Computed values

[rev-vdW-DF2//r2SCAN+rVV10] YF3(010) carrying one additional YF3 formula unit, reaction Y* + F* + Hacac(g) → Y(acac)* + HF(g) at the added Y atom (originally bonded to 6 F), surface unit cell of 1.66 nm² (remark: not checked against measurements): reaction energy of the ligand's uptake = -0.33 eV
[r2SCAN+rVV10] HfF4(-111) slab, reaction HfCl2* + F* + SiCl4(g) → HfCl3* + SiFCl3(g) at a top Hf atom (originally bonded to 6 F), surface unit cell of 1.78 nm² (remark: not checked against measurements; a state may be metastable): reaction energy of the ligand's uptake = -0.01 eV
[ωB97M-V//r2SCAN+rVV10] GaN(0001):F (3 F per 4 top Ga), reaction Ga* + F* + HBr(g) → GaBr* + HF(g) at a top Ga atom (originally bonded to 3 N and 3 F), surface unit cell of 1.40 nm² (remark: not checked against measurements; the polar slab has an unscreened field): reaction energy of the ligand's uptake = -0.70 eV
[RPBE//r2SCAN+rVV10] (100)-oriented CoO with a clean surface, reaction CoCl2* + CO(g) → CoCl2(CO)* at a top Co atom (originally bonded to 5 O), surface unit cell of 1.42 nm² (remark: not checked against measurements; a state may be metastable; another spin state is close in energy; its electronic state is in doubt): reaction energy of the ligand's uptake = -0.92 eV
[HSE06-D3(BJ)//r2SCAN+rVV10] α-AlF3 (11-20) surface, reaction Al(Me2amd)2* + F* + H(Me2amd)(g) → Al(Me2amd)3* + HF(g) (Me2amd = N,N'-dimethylacetamidinate) at a top Al atom (originally bonded to 5 F), surface unit cell of 1.39 nm² (remark: not checked against measurements; a state may be metastable): reaction energy of the ligand's uptake = 1.67 eV
[HSE06-D3(BJ)//r2SCAN+rVV10] BaF2(111) slab, reaction Ba(NMe2)* + F* + Ga(NMe2)3(g) → Ba(NMe2)2* + GaF(NMe2)2(g) at a top Ba atom (originally bonded to 7 F), surface unit cell of 1.48 nm² (remark: not checked against measurements): reaction energy of the ligand's uptake = 1.38 eV
[r2SCAN+rVV10] amorphous-phase HfOF2, reaction Hf(NH3)* + NH3(g) → Hf(NH3)2* at a top Hf atom (originally bonded to 6 F), surface unit cell of 1.39 nm² (remark: not checked against measurements; a state may be metastable; one site of one small amorphous model): reaction energy of the ligand's uptake = -1.49 eV
[r2SCAN+rVV10] MnCl2(10-14), reaction Mn* + Cl* + H2O(g) → Mn(OH)* + HCl(g) at a top Mn atom (originally bonded to 5 Cl), 1.58 nm² cell (remark: not checked against measurements): reaction energy of the ligand's uptake = 0.34 eV
[HSE06-D3(BJ)//r2SCAN+rVV10] amorphous-phase HfF4, reaction HfH3* + F* + SiH4(g) → HfH4* + SiH3F(g) at a top Hf atom (originally bonded to 6 F), surface unit cell of 1.39 nm² (remark: not checked against measurements; includes a rearrangement of the surface; one site of one small amorphous model): reaction energy of the ligand's uptake = 0.94 eV
[rev-vdW-DF2//r2SCAN+rVV10] AgCl(100) slab, reaction Ag* + THF(g) → Ag(THF)* at a top Ag atom (originally bonded to 4 Cl), surface unit cell of 1.81 nm² (remark: not checked against measurements; the whole slab distorted, so it may not be the real surface): reaction energy of the ligand's uptake = -0.55 eV
[RPBE//r2SCAN+rVV10] fluorinated α-Al2O3(0001) with 10.2 F/nm², reaction Al* + THF(g) → Al(THF)* at a top Al atom (originally bonded to 3 F and 3 O), restructured surface, 1.37 nm² supercell (remark: not checked against measurements; the surface has many rebuilt forms, and lower ones may exist): reaction energy of the ligand's uptake = -1.21 eV
[ωB97M-V//r2SCAN+rVV10] MgF2(110) slab, reaction Mg* + NMe3(g) → Mg(NMe3)* at a top Mg atom (originally bonded to 5 F), surface unit cell of 1.58 nm² (remark: not checked against measurements): reaction energy of the ligand's uptake = -1.42 eV
[RPBE//r2SCAN+rVV10] LaCl3(10-10) slab, reaction La* + Cl* + CH3OH(g) → La(OCH3)* + HCl(g) at a top La atom (originally bonded to 8 Cl), surface unit cell of 1.96 nm² (remark: not checked against measurements): reaction energy of the ligand's uptake = 0.61 eV
[r2SCAN+rVV10] α-PdCl2 (110) surface, reaction Pd* + Cl* + H(Me2amd)(g) → Pd(Me2amd)* + HCl(g) (Me2amd = N,N'-dimethylacetamidinate) at a top Pd atom (originally bonded to 4 Cl), surface unit cell of 1.55 nm² (remark: not checked against measurements): reaction energy of the ligand's uptake = 0.31 eV
[rev-vdW-DF2//r2SCAN+rVV10] fivefold-coordinated site on GaF3(01-12), reaction Ga* + F* + iPrOH(g) → Ga(OiPr)* + HF(g) at a top Ga atom (originally bonded to 5 F), surface unit cell of 2.01 nm² (remark: not checked against measurements): reaction energy of the ligand's uptake = -0.30 eV
[r2SCAN+rVV10] fluorinated rutile SnO2(110), with 9.3 F per nm², reaction Sn* + F* + HI(g) → SnI* + HF(g) at a top Sn atom (originally bonded to 5 O and 1 F), 1.29 nm² cell (remark: not checked against measurements; sensitive to the slab's thickness): reaction energy of the ligand's uptake = -0.44 eV
[RPBE//r2SCAN+rVV10] fluorinated monoclinic ZrO2(-111), with 18.0 F per nm², reaction Zr* + F* + HCl(g) → ZrCl* + HF(g) at a top Zr atom (originally bonded to 6 F; already out on the surface, 6.4 Å from its lattice site), in a rebuilt form of the surface, 1.33 nm² cell (remark: not checked against measurements; the surface has many rebuilt forms, and lower ones may exist; the surface is metastable, as it has a lower form): reaction energy of the ligand's uptake = 0.33 eV
[r2SCAN+rVV10] LiF(100) slab, reaction Li* + F* + CH3COOH(g) → Li(CH3COO)* + HF(g) at a top Li atom (originally bonded to 5 F), surface unit cell of 1.18 nm² (remark: not checked against measurements): reaction energy of the ligand's uptake = 0.58 eV
[RPBE//r2SCAN+rVV10] CuBr(110) slab, reaction Cu(NH3)* + NH3(g) → Cu(NH3)2* at a top Cu atom (originally bonded to 3 Br), surface unit cell of 1.78 nm² (remark: not checked against measurements; a state is an ion pair, not a neutral adsorbed molecule; the whole slab distorted, so it may not be the real surface): reaction energy of the ligand's uptake = -0.48 eV
[r2SCAN+rVV10] fluorinated β-Ga2O3(010) with 11.6×10¹⁴ F/cm², reaction Ga(acnac)2* + F* + Hacnac(g) → Ga(acnac)3* + HF(g) (acnac = 4-iminopent-2-en-2-olate) at a top Ga atom (originally bonded to 3 F and 2 O), surface unit cell of 1.37 nm² (remark: not checked against measurements; a state may be metastable; the surface is metastable, as it has a lower form): reaction energy of the ligand's uptake = -0.28 eV
[rev-vdW-DF2//r2SCAN+rVV10] clean In2O3(111) slab with the bixbyite structure, reaction InCl3(CO)* + CO(g) → InCl3(CO)2* at a top In atom (originally bonded to 5 O), surface unit cell of 1.78 nm² (remark: not checked against measurements; a state may be metastable): reaction energy of the ligand's uptake = -0.37 eV
[rev-vdW-DF2//r2SCAN+rVV10] CoCl2(10-14) carrying one additional CoCl2 formula unit, reaction Co(hfac)* + Cl* + Hhfac(g) → Co(hfac)2* + HCl(g) at the added Co atom (originally bonded to 4 Cl), surface unit cell of 1.49 nm² (remark: not checked against measurements): reaction energy of the ligand's uptake = 0.18 eV